First-principles data

crystal & system & functional & remark & result \\
\hline
gas-phase reaction AlMe(OH)2 → Al(OH)2 + Me & - & PBE0-D3(BJ) & not checked against measurements & bond-breaking enthalpy at 298 K 338.6 kJ mol⁻¹; entropy of reaction, ΔS_rxn (T = 298 K, P = 1 bar) 144 J/(mol K) \\
gas-phase reaction Ta(NtBu)(OH)3 → Ta(NtBu)(OH)2 + OH & - & ωB97M(2)//PBE0-D3(BJ) & not checked against measurements & bond-breaking enthalpy at 298 K 523.1 kJ mol⁻¹ \\
the gas-phase reaction InMe2(SH) → InMe2 + SH & - & ωB97M-V//PBE0-D3(BJ) in PySCF & not checked against measurements & bond-breaking enthalpy at 298 K 335.4 kJ mol⁻¹ \\
gas-phase reaction MoCl4(thf)2 → MoCl3(thf)2 + Cl & thf: tetrahydrofuran & r2SCAN-D4//PBE0-D3(BJ) & - & bond-breaking enthalpy at 298 K 310.7 kJ mol⁻¹ \\
the gas-phase reaction FeF2 → FeF + F & - & PBE0-D3(BJ) & a ground state's spin is unsure & bond-breaking enthalpy at 298 K 542.4 kJ mol⁻¹; entropy of reaction, ΔS_rxn (T = 298 K, P = 1 bar) 132 J/(mol K) \\
gas-phase reaction In(tfac) → In + tfac & tfac: trifluoroacetylacetonato & ωB97M-V//PBE0-D3(BJ) & not checked against measurements; spin-orbit coupling is treated only roughly & bond-breaking enthalpy at 298 K 385.4 kJ mol⁻¹; ΔG (298 K, 1 bar) 345 kJ mol⁻¹; ΔG (500 K, 1 bar) 317 kJ mol⁻¹; ΔG (700 K, 1 bar) 289 kJ mol⁻¹ \\
gas-phase reaction BMe2(OSiMe3) → BMe2 + OSiMe3 & - & ωB97M-V//PBE0-D3(BJ) & not checked against measurements & bond-breaking enthalpy at 298 K 627.5 kJ mol⁻¹; ΔG (298 K, 1 bar) 572 kJ mol⁻¹; ΔG (500 K, 1 bar) 532 kJ mol⁻¹; ΔG (700 K, 1 bar) 492 kJ mol⁻¹ \\
gas-phase reaction NbF4 → NbF3 + F & - & r2SCAN-D4//PBE0-D3(BJ) & not checked against measurements; a ground state's spin is unsure & bond-breaking enthalpy at 298 K 566.4 kJ mol⁻¹ \\